Computed values

At the PW91 level, Na$_{2}$Te (Fm$\bar{3}$m) (+0.8% [111] uniaxial strain) shows a lowest optical phonon at the zone centre (negative if imaginary) of 128.8 cm⁻¹ and a mean electronic relative permittivity of 4.276.
According to PBEsol+D3, CuAu-ordered CuInSe$_{2}$ ((001)-plane biaxial strain: +2%, cell clamped out of plane) has a lowest optical phonon at the zone centre (negative if imaginary) of 52.51 cm⁻¹.
According to PET-OMAD-S (machine-learned potential), K3Sb (P63/mmc) (at 1.5 GPa) has a lowest optical phonon at the zone centre (negative if imaginary) of 37.95 cm⁻¹.
According to DFT (PBEsol), high quartz (SiO$_{2}$) (biaxial ε$_{∥}$ = +1.6%, (0001) plane) has a lowest optical phonon at the zone centre (negative if imaginary) of -28.19 cm⁻¹.
According to DFT (PBE), La4N2Se3 (Pnnm) (on the lattice of La4N2S3) has a lowest optical phonon at the zone centre (negative if imaginary) of 27.39 cm⁻¹.
At the PET-MAD-S 1.6 (machine-learned potential) level, Hf$_{3}$MoC$_{4}$ (R$\bar{3}$m) shows a lowest optical phonon at the zone centre (negative if imaginary) of 88.35 cm⁻¹.
At the PBEsol+D3(BJ) level, GaAl$_{2}$Sb$_{2}$As (P3m1) shows a lowest optical phonon at the zone centre (negative if imaginary) of 40.75 cm⁻¹.
According to DFT (r2SCAN), CdHgSSe (P3m1) has a lowest optical phonon at the zone centre (negative if imaginary) of 25.46 cm⁻¹.
At the PET-OMat-S (machine-learned potential) level, ReBC (P6$_{3}$mc) shows a lowest optical phonon at the zone centre (negative if imaginary) of 77.38 cm⁻¹.
At the DFT (PBEsol) level, Sr$_{2}$BN$_{2}$Br (R$\bar{3}$m) (biaxial ε$_{∥}$ = -3%, (0001) plane) shows a lowest optical phonon at the zone centre (negative if imaginary) of 54.32 cm⁻¹, a mean electronic relative permittivity of 3.773, a long-wavelength refractive index (mean over directions) of 1.942 and a birefringence (extraordinary less ordinary index) of 0.104.
At the MACE-MPA-0 (machine-learned potential) level, ZrMoSi (P$\bar{6}$2m) shows a lowest optical phonon at the zone centre (negative if imaginary) of 124.4 cm⁻¹.
At the PET-OMat-S (machine-learned potential) level, ordered CdSe$_{0.5}$Te$_{0.5}$ (P3m1) (biaxial ε$_{∥}$ = +0.8%, (0001) plane) shows a lowest optical phonon at the zone centre (negative if imaginary) of 33.00 cm⁻¹.
At the MACE-MPA-0+D3(BJ) (machine-learned potential) level, TiSiC$_{2}$ (P3m1) shows a lowest optical phonon at the zone centre (negative if imaginary) of 90.37 cm⁻¹.
According to GFN1-xTB (tight binding), zinc-blende InN (biaxial ε$_{∥}$ = -2%, (001) plane) has a lowest optical phonon at the zone centre (negative if imaginary) of 432.4 cm⁻¹.
According to MACE-MPA-0 (machine-learned potential), KLaZr$_{2}$O$_{6}$ (P4/mmm) has a lowest optical phonon at the zone centre (negative if imaginary) of -95.95 cm⁻¹.
According to rigid-ion Morse (force field), Li2MgZrO4 (I-4m2) (-0.8% uniaxial strain along [001]) has a lowest optical phonon at the zone centre (negative if imaginary) of -152.8 cm⁻¹.
At the DFT (PBEsol) level, TaSi (Cmmm) shows a lowest optical phonon at the zone centre (negative if imaginary) of -92.22 cm⁻¹.
At the EAM (force field) level, D022 TiAl$_{3}$ (-1.6% [110] uniaxial strain) (remark: doubtful: it relaxed to a cell whose proportions differ from the given one's by over 8%) shows a lowest optical phonon at the zone centre (negative if imaginary) of 157.9 cm⁻¹.
According to PET-OMat-S (machine-learned potential), a sheet of GaS (+1.6% uniaxial strain in its plane, at right angles to a shortest lattice vector) has a lowest optical phonon at the zone centre (negative if imaginary) of 69.30 cm⁻¹.
At the PET-MAD-S 1.6 (machine-learned potential) level, ZrNbN$_{2}$ (P3m1) shows a lowest optical phonon at the zone centre (negative if imaginary) of 83.86 cm⁻¹.
According to DFT (PBEsol), B2 PdAl (Pm$\bar{3}$m) (biaxial ε$_{∥}$ = +1%, (110) plane) has a lowest optical phonon at the zone centre (negative if imaginary) of 218.6 cm⁻¹.
According to r2SCAN+D3(BJ), Janus SnSSe (P3m1) has a lowest optical phonon at the zone centre (negative if imaginary) of 145.3 cm⁻¹, a mean electronic relative permittivity of 7.885 and a long-wavelength refractive index (mean over directions) of 2.808.
At the PET-OMat-S (machine-learned potential) level, L12 Pd$_{3}$Au shows a lowest optical phonon at the zone centre (negative if imaginary) of 117.2 cm⁻¹.
At the PET-OMat-S (machine-learned potential) level, fluorite CaF$_{2}$ shows a lowest optical phonon at the zone centre (negative if imaginary) of 234.9 cm⁻¹.
According to DFT (PBEsol), tetra-auricupride (AuCu) has a lowest optical phonon at the zone centre (negative if imaginary) of 143.0 cm⁻¹.
According to PET-OMat-S (machine-learned potential), NiAgCu (P3m1) has a lowest optical phonon at the zone centre (negative if imaginary) of 80.39 cm⁻¹.
According to DFT (PBEsol), HfNbO6Sr2 (P4/mmm) has a lowest optical phonon at the zone centre (negative if imaginary) of -138.6 cm⁻¹.
According to PET-OMat-S (machine-learned potential), InGaAl4N6 (P3m1) has a lowest optical phonon at the zone centre (negative if imaginary) of 74.03 cm⁻¹.
According to SevenNet-l3i5 (machine-learned potential), ScNbO$_{4}$ (P$\bar{4}$m2) has a lowest optical phonon at the zone centre (negative if imaginary) of -166.7 cm⁻¹.
According to PET-OMat-S (machine-learned potential), TiPdNi$_{2}$Si$_{4}$ (Pm) has a lowest optical phonon at the zone centre (negative if imaginary) of 122.1 cm⁻¹.
According to DFT (PBEsol), IrRhAl$_{2}$ (P4/mmm) (biaxial ε$_{∥}$ = +1%, (001) plane) has a lowest optical phonon at the zone centre (negative if imaginary) of 122.7 cm⁻¹.
At the DFT (PBEsol) level, GaAl$_{2}$As$_{3}$ (P3m1) (biaxial ε$_{∥}$ = +1%, (0001) plane) shows a lowest optical phonon at the zone centre (negative if imaginary) of 58.76 cm⁻¹.